Computed values

When a Hf atom (bonded to 6 O at 2.00 to 2.25 Å; bonded to the added O; 2.9 Å into the amorphous HfO2 from the electrode's outer plane) at interstitial O (2.0 Å into the amorphous HfO2 from the electrode's outer plane) in a stack of a-HfO2/a-SiO2 between TiN(001) electrodes with 1.7 extra O atoms per nm² is calculated with LAK ΔSCF on r²SCAN geometries (remark: atoms' shifts narrowly missed their lab check; one small model of the interface; includes a wider rearrangement of the stack; atoms move off their sites; without the defect, a final state screened by an electron from the metal, up to 1 eV under the poorly screened one; a final state screened by an electron from the metal, up to 1 eV under the poorly screened one; the frozen core made Hf's shifts 21% too large in test molecules), the Hf 4f core-level shift relative to the same atom in the defect-free structure is 0.15 eV. We ran PBEsol ΔSCF on r²SCAN geometries on Ga on Hf's site next to a vacancy of O in HfZrO4 (Pc) (polar orthorhombic phase, Hf and Zr in alternate (001) planes, charge +1, on the O site with 2 Hf at 2.04 to 2.14 Å and 1 Zr at 2.17 Å, atom: Hf with 6 O at 2.05 to 2.17 Å, 2.3 Å from the defect) (remark: such values missed their lab check, which had only other elements; the frozen core may make Hf's shifts 10 to 20% too large) and found that its Hf 4f core-level shift (CLS) referenced to the ideal bulk crystal is 0.34 eV.